First-principles data

Within rVV10, AuSb₂GaTe₅ (P3m1, No. 156) is found to have a lattice constant a of 4.333 Å and a lattice constant c of 16.76 Å. Within GGA-PBEsol, Sb substituting for Mg in MgTe (I4/mmm) (under +1.5% of biaxial strain in the (001) plane, 3.7% Sb) is found to have a lattice constant a of 4.239 Å, a lattice constant c of 5.896 Å, a mean distance from the doped site to its 6 nearest neighbours of 3.021 Å and a change in volume per atom of 0.582 %. Within GGA-PBE, a slab model of the (110) surface of MgPd (~9 Å thick) is found to have a lattice constant a of 3.184 Å, a lattice constant b of 4.503 Å, a mean distance to the nearest neighbour of 2.718 Å and a height between the outermost atoms of 6.958 Å. BiSbTe₃ (Pmc2₁, No. 26) was studied in PBE+D3(BJ), where its lattice constant a equals 4.275 Å, its lattice constant b equals 12.13 Å and its lattice constant c equals 12.53 Å. Within GGA-PBEsol, SnGeSb₂Te₅ (Cm, No. 8) is found to have a lattice constant a of 13.48 Å, a lattice constant b of 6.101 Å and a lattice constant c of 9.489 Å. Au at the Zn position (site 2 of 2) in Cd₄Zn₂SSe₅ (P3m1, No. 156) (site fraction 1/6) was studied in r²SCAN, where its lattice constant a equals 4.187 Å, its lattice constant c equals 20.83 Å, its mean distance from the doped site to its 4 nearest neighbours equals 2.609 Å and its change in volume per atom equals 0.491 %. InGa₂Al₃N₆ (P1, No. 1) was studied in r²SCAN, where its lattice constant a equals 3.191 Å, its lattice constant b equals 5.193 Å, its lattice constant c equals 8.498 Å, its density equals 5.034 g/cm³, its mean distance to the nearest neighbour equals 1.913 Å and its mean distance from In to its 4 nearest neighbours equals 2.118 Å. Within GGA-PBEsol, V substituting for Fe in Co2FeSi (Fm-3m) (1 in 8) is found to have a lattice constant a of 5.558 Å, a mean distance from the doped site to its 8 nearest neighbours of 2.424 Å and a change in volume per atom of 0.497 %. Within GGA-PBEsol, chalcopyrite magnesium silicon nitride (I4̄2d, No. 122) is found to have a lattice constant a of 4.609 Å, a lattice constant c of 7.994 Å, a density of 3.146 g/cm³, a mean distance to the nearest neighbour of 1.840 Å and a shortest distance between two atoms of 1.754 Å. When MgSiN2 (Pna21) is measured, the density is 3140 kg/m³ (ceramic, 300 K). Within GGA-PBEsol, Br substituting for Se (site 2 of 2) in Pt4TeS3Se4 (P3m1) (1 in 12) is found to have a lattice constant a of 7.430 Å, a lattice constant c of 5.036 Å, a mean distance from the doped site to its 3 nearest neighbours of 2.663 Å and a change in volume per atom of 1.102 %. Within GGA-PBE, Ca₂SrPBi (P4/mmm, No. 123) is found to have a lattice constant a of 4.343 Å, a lattice constant c of 8.651 Å, a density of 4.149 g/cm³, a mean distance to the nearest neighbour of 2.953 Å and a shortest distance between two atoms of 2.747 Å. fluorite-type platinum dialuminide (Fm3̄m, No. 225) was studied in GGA-PBEsol, where its lattice constant a equals 5.896 Å, its density equals 8.071 g/cm³, its mean distance to the nearest neighbour equals 2.553 Å and its shortest distance between two atoms equals 2.553 Å. Experiment gives it a = 5.91 Å (fluorite, 298 K) and a density of 7.963 g/cm³ (X-ray).